Computed values

Within hybrid DFT (HSE06), a V2WSi2(100) slab [P4/mbm, No. 127] (9.7 Å thick layer) is found to have a density of states within about 0.2 eV of the Fermi energy of 0.458 states/eV per atom.

The (001) surface of Ti3MoPt [Cmcm] (4.4 Å film) was studied in r2SCAN+SOC, where its density of states within about 0.2 eV of the Fermi energy equals 0.973 states/eV per atom.

Within DFT-LDA, a Nb3N2(10-11) slab [R-3c, No. 167] (8.7 Å thick layer) is found to have a density of states within about 0.2 eV of the Fermi energy of 0.509 states/eV per atom.

a MnFe4Co(11-20) slab [P3m1, No. 156] (3.6 Å thick layer) was studied in hybrid DFT (HSE06) (remark: doubtful: a missing or small moment may come from starting with too little spin, or none), where its density of states within about 0.2 eV of the Fermi energy equals 0.474 states/eV per atom.

Within DFT (PBEsol), a SrIn5(10-10) slab [P6/mmm, No. 191] (4.5 Å thick layer) (remark: doubtful) is found to have a density of states within about 0.2 eV of the Fermi energy of 0.524 states/eV per atom.

Within DFT (PBEsol), a (001) film of ScTiIr (about 8 Å thick (on the ordered crystal's own axes), with Y for the outermost Sc) is found to have a density of states within about 0.2 eV of the Fermi energy of 1.140 states/eV per atom, a spin polarization near the Fermi level of 4.74 % and a highest spin moment of any atom of 0.170 Bohr magnetons.

a Pd3Au2In2Sn(11-20) slab [R3m, No. 160] (6.6 Å thick layer) was studied in GAM (remark: doubtful), where its density of states within about 0.2 eV of the Fermi energy equals 0.522 states/eV per atom.

a L12 Mn3Sb(111) slab [Pm-3m, No. 221] (8.7 Å thick layer) was studied in DFT-LDA, where its density of states within about 0.2 eV of the Fermi energy equals 1.427 states/eV per atom, its spin polarization near the Fermi level equals -29.68 % and its highest spin moment of any atom equals 3.143 Bohr magnetons.